Crystal	System	Functional	Remark	Result
interstitial O at the (8 9̄ 1 12)/(3 2 5̄ 1̄8) asymmetric grain boundary (64°) of hcp Ru	site at rank 12 of 159 in descending stability according to a machine-learned interatomic potential, solute atoms per area 0.8 nm⁻²	r²SCAN + Landauer transport	this method missed its lab check on pure metals' clean boundaries; the solute changed the boundary's structure	segregation-induced change in GB specific resistance 0.050 fΩ m²; specific resistance (resistance × area) 0.741 fΩ m²; average reflection probability R for electrons incident from the (8 9̄ 1 12) grain 55.2 %; average reflection probability R for electrons incident from the (3 2 5̄ 1̄8) grain 57.0 %; Landauer conductance divided by cross-sectional area 0.7573 ×10¹⁵ S/m²
fcc Rh Σ5 (210)[001] symmetric tilt grain boundary with F segregant	interstitial, 1.24 solute atoms/nm²	LAK + Landauer transport	the same calculation in r2SCAN missed its lab check on pure metals' clean boundaries; may not be converged	segregation-induced change in GB specific resistance 0.042 fΩ m²; specific resistance (resistance × area) 0.344 fΩ m²; mean reflection coefficient for electrons 44.9 %; Landauer conductance divided by cross-sectional area 1.305 ×10¹⁵ S/m²
C at the asymmetric 35.4° grain boundary (1 -4 1)/(-11 -4 5) (Σ27) in bcc Mo	lowest-lying configuration found, 3.17 solute atoms nm⁻²	LAK + Landauer transport	the same calculation in r2SCAN missed its lab check on pure metals' clean boundaries; the solute changed the boundary's structure	segregation-induced change in GB specific resistance 0.122 fΩ m²; specific resistance (resistance × area) 1.12 fΩ m²; average reflection probability R for electrons incident from the (1 4̄ 1) grain 57.2 %; average reflection probability R for electrons incident from the (1̄1 4̄ 5) grain 56.4 %; Landauer conductance divided by cross-sectional area 0.5080 ×10¹⁵ S/m²
Cl at the Σ9 (114)[11̄0] symmetric tilt grain boundary in fcc Cu	Cu-site substitution, solute areal density 3.69 nm⁻²	PBEsol + Landauer transport	the same calculation in r2SCAN missed its lab check on pure metals' clean boundaries; a lower structure may exist; the solute changed the boundary's structure; may not be converged; the boundary changed form in its last relaxation	segregation-induced change in GB specific resistance 0.312 fΩ m²; specific resistance (resistance × area) 0.430 fΩ m²; mean reflection coefficient for electrons 32.8 %; Landauer conductance divided by cross-sectional area 0.7632 ×10¹⁵ S/m²